{"compound": "Dy2Ni12As7", "space_group": "P-6", "method": "r2SCAN, from the Fermi surface", "direction-averaged plasma frequency [eV]": 1.95}
{"compound": "LiTiGa6", "space_group": "P4/mmm", "system": "(211) surface", "method": "r2SCAN", "work function Φ [eV]": 4.12}
{"compound": "GaAlSb2", "space_group": "R3m", "method": "r2SCAN+rVV10", "ΔEf [eV atom⁻¹]": -0.22}
{"compound": "Cu₂MgSiSeS₃", "space_group": "Pmn2₁", "method": "r2SCAN+rVV10 with independent particles and HSE06's gap, at long wavelengths", "long-wavelength birefringence in the independent-particle approximation": 0.088, "index of refraction n(λ → ∞) at the independent-particle level": 2.44}
{"compound": "Cr₃Te₂S₂", "space_group": "C2/m", "system": "double counting: fixed, bands: r2scan, kelvin: 600", "method": "r2SCAN+DMFT at 600 K with no U on the anions and a fixed double counting, paramagnetic, with an assumed rate for phonons", "paramagnetic-state electrical resistivity at 600 K from dynamical mean-field theory [μΩ cm]": 432, "Seebeck coefficient S of the paramagnetic phase at T = 600 K from DMFT [μV/K]": -11.4}
{"compound": "MgAl₂", "space_group": "Fd3̄m", "method": "r2SCAN", "ΔEf [eV atom⁻¹]": -0.01}
{"compound": "Cu₂ZnSnTeSe₃", "space_group": "P1", "system": "temperature: 300", "method": "r2SCAN", "c-axis lattice thermal conductivity at 300 K from the Boltzmann transport equation with r2SCAN [W m-1 K-1]": 6.08}
{"compound": "Na₃AlAs₂", "space_group": "Ibam", "method": "r2SCAN", "ΔEf [eV atom⁻¹]": -0.66}
{"compound": "Al2SbAs", "space_group": "P-4m2", "system": "(112) surface", "method": "r2SCAN+rVV10", "E_vac − E_VBM [eV]": 5.27}
{"compound": "SrHf(BO₃)₂", "space_group": "R3̄", "method": "r2SCAN", "lattice contribution to the thermal conductivity at 300 K, maximized over direction (Boltzmann equation, r2SCAN functional) [W m-1 K-1]": 5.73}
{"compound": "Mg2Ag6In", "space_group": "P42/mnm", "method": "PBEsol", "compression modulus [GPa]": 92}
{"compound": "Mg2Pd5Al", "space_group": "Pbam", "method": "r2SCAN", "calculated energy band gap [eV]": 0.00}
{"compound": "LiInSiO4", "space_group": "Pnma", "method": "r2SCAN", "calculated energy band gap [eV]": 4.00}
{"compound": "hexagonal antiperovskite NaBa₃N", "method": "r2SCAN", "crystallographic density Dx [g/cm^3]": 3.39, "energy relative to the most stable decomposition products [meV per atom]": -23, "cohesive energy Ec [eV atom⁻¹]": 2.79, "total DOS at the Fermi energy [per eV per atom]": 0.60}
{"compound": "MgHg2Cd2Te5", "space_group": "Cm", "method": "an optimally tuned hybrid with spin-orbit coupling", "calculated energy band gap [eV]": 1.07}
{"compound": "MnCo₆Al₅", "space_group": "Cmmm", "method": "r2SCAN", "compression modulus [GPa]": 178}
{"compound": "SbAsTe₃", "space_group": "C2/m", "method": "AMSET without the carriers' screening of phonons (r2SCAN's bands fitted to HSE06's, with spin-orbit coupling)", "Seebeck coefficient calculated with AMSET at 900 K and an electron concentration of 10¹⁹ cm⁻³ [μV/K]": -232, "1/τ_POP (electrons, pure crystal, 900 K) [per ps]": 85.6, "relative contribution of polar optical phonons to electron scattering in the pure crystal at 900 K [%]": 79, "electrical conductivity σ calculated with AMSET for 10¹⁹ cm⁻³ electron doping at 900 K [S/cm]": 156}
{"compound": "Nd3AgSiS7", "space_group": "P63", "method": "r2SCAN", "remark": "4f levels left out", "calculated energy band gap [eV]": 2.06}
{"compound": "Mg₃Rh₄Sb", "space_group": "R3̄m", "method": "r2SCAN", "ΔEf [eV atom⁻¹]": -0.64}
{"compound": "ordered Sn₀.₂₅Ge₀.₇₅O₂", "space_group": "P3₂21", "system": "temperature: 300", "method": "HSE06", "κL along the highest-κL direction (BTE, HSE06, 300 K) [W m-1 K-1]": 4.27, "direction-averaged LTC in the isotopically pure limit at 300 K (phonon BTE at the HSE06 level) [W m-1 K-1]": 2.66, "four-phonon scattering rate normalized to the total rate for heat-carrying phonons at 300 K (BTE at the HSE06 level) [%]": 33.0, "Λ at κ_cum/κL = 0.5 (HSE06 phonon BTE, 300 K) [nm]": 32.0, "a-axis lattice thermal conductivity at 300 K (BTE, HSE06) [W m-1 K-1]": 1.80, "bb component of the lattice thermal conductivity tensor at 300 K (BTE with HSE06 force constants) [W m-1 K-1]": 1.80}
{"compound": "ZrNi₆Si₆", "space_group": "P6/mmm", "method": "r2SCAN", "compression modulus [GPa]": 195}
{"compound": "Y5AlS4", "space_group": "I4/m", "method": "G₀W₀@r2SCAN", "G0W0 electron lifetime at 2 eV [fs]": 6.7, "G₀W₀ IMFP for 2 eV electrons [nm]": 3.4, "G₀W₀ IMFP for 5 eV electrons [nm]": 0.7}
{"compound": "CaZrGeO5", "space_group": "P-1", "method": "r2SCAN", "shear modulus [GPa]": 59, "Young's modulus E [GPa]": 150}
{"compound": "ordered ScSe₀.₈S₀.₂", "space_group": "R3̄m", "system": "spin-orbit: if heavy", "method": "r2SCAN", "minimum over directions of the phonon-limited resistivity ρ at 300 K (r2SCAN, with SOC correction if any) [μΩ cm]": 57.54, "resistivity anisotropy ρ_max/ρ_min (r2SCAN, with any spin-orbit correction)": 1.48, "phonon-limited resistivity at 77 K from the Ziman formula (r2SCAN, including any spin-orbit correction) [μΩ cm]": 11.93, "temperature coefficient of the phonon-limited resistivity at 300 K (r2SCAN, with any spin-orbit correction) [% per K]": 0.352, "Drude momentum relaxation time of electrons at 300 K in r2SCAN, with any spin-orbit coupling correction included [fs]": 3.7, "Drude plasma frequency from r2SCAN, SOC-corrected where applicable [eV]": 4.51}
{"compound": "Y4PtGa3", "space_group": "Imm2", "method": "r2SCAN", "magnetic moment [Bohr magnetons per atom]": 0.00}
{"compound": "Y2Ga3Ge", "space_group": "Pmm2", "method": "r2SCAN", "ΔEf [eV atom⁻¹]": -0.76}
{"compound": "Sc2Fe3Al", "space_group": "R-3m", "system": "(01-12) surface", "method": "r2SCAN", "work function Φ [eV]": 3.55}
{"compound": "Lu₂TiO₅", "space_group": "Cmcm", "method": "DD-r2SCANH with spin-orbit coupling", "DD-r2SCANH minimum direct gap minus fundamental gap [eV]": 0.08}
{"compound": "Ti₅ZnGa₃(112̄2) slab", "space_group": "P6₃/mcm", "method": "r2SCAN", "E_surf [J/m^2]": 1.80}
{"compound": "TiVPbC", "space_group": "P3̄m1", "method": "r2SCAN", "shear modulus [GPa]": 72, "Young's modulus E [GPa]": 181}
{"compound": "LiMn₃I₈", "space_group": "R3̄m", "method": "Boltzmann equation in r2SCAN+rVV10", "coherence fraction κC/(κP + κC) at 300 K in vdW-corrected r2SCAN [%]": 11.31, "r2SCAN+vdW average phonon linewidth-to-frequency ratio at 300 K [%]": 6.9}
{"compound": "MgZr₆O₁₂", "space_group": "R3̄", "method": "r2SCAN+rVV10, for the best-conducting or the mean polarisation", "remark": "above a zero of ε1 at 0.13 eV that is too damped to count", "lowest plasmon energy for the most conductive or the average polarisation [eV]": 14.19}